First-principles data

formula & space group & method & result \\
\hline
WZr2B2 & P4/mbm & r²SCAN & shear modulus 137.2 GPa; Young's modulus 338 GPa \\
manganese(II) oxide & P63/mmc & r²SCAN+U & largest altermagnetic splitting 0.25 eV; mean altermagnetic splitting 0.024 eV; lead of the best altermagnetic order over the best other 0.2 meV per magnetic atom \\
SrMnO2(SO4) & P-1 & r²SCAN+U & density 3.97 g/cm³; energy above competing phases 69 meV/atom \\
Mo2SnBa2N4 & P4/mnc & r²SCAN & energy of formation -0.8 eV/atom \\
Co5La6GeC5 & Pmmm & r²SCAN & largest atomic moment 1.30 μB; magnetisation 0.00 T; size of the spin polarisation at Fermi level 0.00 %; lead of parallel spins over the best other order -105 meV per magnetic atom \\
CrSc3C4 & Immm & r²SCAN & volume 12 Å³/atom \\
AgCuSb2Te2S2 & Pmn21 & HSE & calculated least direct gap 1.69 eV; calculated band gap with spin-orbit coupling 1.39 eV \\
PdMn6Ta(211) surface & Amm2 & r²SCAN & surface energy 1.8 J/m2 \\